Simulation summary

r2SCAN meta-GGA gives Ba2ZnGe2OS6 (space group P-421m) (at 600 K) a κph ∥ a of 1.1 W/(m K), a κL along b of 1.1 W/(m K) and a lattice thermal conductivity κl in the c direction of 1.0 W/(m K). r2SCAN meta-GGA predicts that Ca3BCNCl2 (space group Pnma, #62) (for T = 600 K) has a phonon thermal conductivity of 1.7 W/(m K), an isotopically pure κph of 1.8 W/(m K), a κL at 100 nm grain size of 1.6 W/(m K), a lattice thermal diffusivity (D_lat) of 0.84 mm²/s, an isochoric volumetric heat capacity of 2.06 MJ/(m³ K) and a heat-capacity-weighted phonon–phonon linewidth in per cent of frequency of 4.1. r2SCAN meta-GGA predicts that ZrAsO4 (space group Cm, #8) (for T = 600 K) has a κph ∥ a of 2.5 W/(m K), a κL along b of 3.1 W/(m K) and a lattice thermal conductivity κl in the c direction of 1.7 W/(m K). r2SCAN meta-GGA predicts that AlB12C2 (space group Cm, #8) (for T = 300 K) has a phonon thermal conductivity of 43 W/(m K), an isotopically pure κph of 45 W/(m K), a κL at 100 nm grain size of 17 W/(m K), a lattice thermal diffusivity (D_lat) of 17 mm²/s, an isochoric volumetric heat capacity of 2.46 MJ/(m³ K) and a heat-capacity-weighted phonon–phonon linewidth in per cent of frequency of 0.45. r²SCAN+rVV10 gives Ra2MgCl6 (space group P21/c) (at 300 K) a κph ∥ a of 0.53 W/(m K), a κL along b of 0.50 W/(m K) and a lattice thermal conductivity κl in the c direction of 0.51 W/(m K). r2SCAN meta-GGA gives Nb4AlC3 MAX phase (for T = 600 K) (remark: metallic, and in good metals electrons carry most of the heat; by r2SCAN, their part is 17 W/(m K) at 300 K; the lattice part leaves out scattering by electrons, so may be too high) a phonon thermal conductivity of 21 W/(m K), an isotopically pure κph of 21 W/(m K), a κL at 100 nm grain size of 14 W/(m K), a lattice thermal diffusivity (D_lat) of 6.9 mm²/s, an isochoric volumetric heat capacity of 2.96 MJ/(m³ K) and a heat-capacity-weighted phonon–phonon linewidth in per cent of frequency of 0.51. r2SCAN meta-GGA predicts that InP3O9 (space group Cc, #9) (for T = 600 K) has a κph ∥ a of 1.2 W/(m K), a κL along b of 1.2 W/(m K) and a lattice thermal conductivity κl in the c direction of 1.3 W/(m K). r2SCAN meta-GGA gives ScWN3 (space group P21/m, #11) (for T = 300 K) a phonon thermal conductivity of 12 W/(m K), an isotopically pure κph of 12 W/(m K), a κL at 100 nm grain size of 7.5 W/(m K), a lattice thermal diffusivity (D_lat) of 5.5 mm²/s, an isochoric volumetric heat capacity of 2.18 MJ/(m³ K) and a heat-capacity-weighted phonon–phonon linewidth in per cent of frequency of 1.6. r2SCAN meta-GGA gives BaCu3O4 (space group Cmmm, #65) (for T = 300 K) a phonon thermal conductivity of 5.6 W/(m K), an isotopically pure κph of 5.6 W/(m K), a κL at 100 nm grain size of 4.4 W/(m K), a lattice thermal diffusivity (D_lat) of 2.4 mm²/s, an isochoric volumetric heat capacity of 2.31 MJ/(m³ K) and a heat-capacity-weighted phonon–phonon linewidth in per cent of frequency of 2.8. r2SCAN meta-GGA predicts that GdPS (space group Pnma) (at 300 K) has a phonon thermal conductivity of 6.3 W/(m K), an isotopically pure κph of 6.4 W/(m K), a κL at 100 nm grain size of 4.2 W/(m K), a lattice thermal diffusivity (D_lat) of 3.5 mm²/s, an isochoric volumetric heat capacity of 1.83 MJ/(m³ K) and a heat-capacity-weighted phonon–phonon linewidth in per cent of frequency of 0.91. r²SCAN+rVV10 gives Mg2ZnBi2 (space group Ibam, #72) (for T = 300 K) (remark: metallic, and in good metals electrons carry most of the heat; the lattice part leaves out scattering by electrons, so may be too high) a phonon thermal conductivity of 1.1 W/(m K), an isotopically pure κph of 1.1 W/(m K), a κL at 100 nm grain size of 0.78 W/(m K), a lattice thermal diffusivity (D_lat) of 0.68 mm²/s, an isochoric volumetric heat capacity of 1.60 MJ/(m³ K) and a heat-capacity-weighted phonon–phonon linewidth in per cent of frequency of 6.5. r2SCAN meta-GGA gives alpha-HfF4 (for T = 600 K) a κph ∥ a of 2.6 W/(m K), a κL along b of 2.6 W/(m K) and a lattice thermal conductivity κl in the c direction of 3.9 W/(m K).